crystal; symmetry; method; remark; hole mass (harmonic mean over directions) [m_e]
Mg2InGa3O8; R-3m; GGA-PBEsol; doubtful; 1.517